Simulation summary

amorphous Y2Si2O7, reaction Si-O + NH3 → Si-NH2 + H-O of one molecule with one Si-O bond, at one 1.61 Å bond picked for a low transition state, with the attacked Si bonded to 4 O, and the leaving O to 1 Si and 2 Y at angles of 88° and 141° to the bond
functional: r²SCAN on r²SCAN+rVV10 geometries
remark: not checked against measurements; a learned potential made the glass; other bonds change too; the search is unsure in glasses with a metal
energy of the pre-reaction complex relative to the gas-phase molecule and the bare glass: -0.50 eV

CaMgSi2O6 (amorphous), reaction Si-O + NH3 → Si-NH2 + H-O of one molecule with one Si-O bond, one site chosen for a low-lying TS, d(Si–O) = 1.7 Å, ∠Si–O–Si = 126°, 5 O on the attacked Si, 2 Si on the leaving O
functional: rev-vdW-DF2 on r²SCAN+rVV10 geometries
remark: not checked against measurements; a learned potential made the glass; other bonds change too; the search is unsure in glasses with a metal
energy of the pre-reaction complex relative to the gas-phase molecule and the bare glass: 0.68 eV

SrTiO3 (amorphous), reaction Sr-O + NH3 → Sr-NH2 + H-O of one molecule with one Sr-O bond, at a representative 2.5 Å Sr–O bond, with the attacked Sr coordinated by 8 O, and the leaving O by 1 Ti and 3 Sr at 94°, 106° and 114° to that bond
functional: PBE0-D3(BJ) on r²SCAN+rVV10 geometries
remark: not checked against measurements; a learned potential made the glass; other bonds change too; the search is unsure in glasses with a metal
energy of the pre-reaction complex relative to the gas-phase molecule and the bare glass: 0.77 eV

BPSG with an atomic ratio B:P:Si = 3:2:14 (modeled as Si28B6P4O75), reaction B-O + H2S → B-SH + H-O of one molecule with one B-O bond, one reaction site chosen for a low transition state: 1.37 Å bond, attacked B 3-fold coordinated by O, leaving O linked to 1 B and 1 Si at 127° from the bond
functional: r²SCAN+rVV10
remark: not checked against measurements; the glass is a bond-switching model
energy of the pre-reaction complex relative to the gas-phase molecule and the bare glass: -0.16 eV

a-SiO2 with OH:Si = 1:6 (Si36O75H6 cell), reaction Si-OH + CH3OH → Si-OCH3 + H2O of one molecule with one Si-OH bond, attack at Si in 4-fold O coordination, leaving O attached to 1 H and 1 Si with a bond angle of 120°, at one 1.61 Å bond selected for a low-energy TS
functional: r²SCAN+rVV10
remark: not checked against measurements; the glass is a bond-switching model
energy of the pre-reaction complex relative to the gas-phase molecule and the bare glass: -0.49 eV

La2O3 (amorphous), reaction La-O + NH3 → La-NH2 + H-O of one molecule with one La-O bond, for one 2.34 Å bond chosen as representative, with 7 O around the La under attack and 4 La around the leaving O, at 96°, 102° and 102° to the bond
functional: PBE0-D3(BJ) on r²SCAN+rVV10 geometries
remark: not checked against measurements; a learned potential made the glass; other bonds change too; the search is unsure in glasses with a metal
energy of the pre-reaction complex relative to the gas-phase molecule and the bare glass: -0.27 eV

LaAlO3 (amorphous), reaction Al-O + CH3OH → Al-OCH3 + H-O of one molecule with one Al-O bond, one site chosen for a low-lying TS, bond length 1.72 Å, attacked Al neighbors: 4 O, leaving O neighbors: 1 Al + 2 La, angles to the bond: 103°, 143°
functional: PBE0-D3(BJ) on r²SCAN+rVV10 geometries
remark: not checked against measurements; a learned potential made the glass; other bonds change too; the search is unsure in glasses with a metal
energy of the pre-reaction complex relative to the gas-phase molecule and the bare glass: 0.05 eV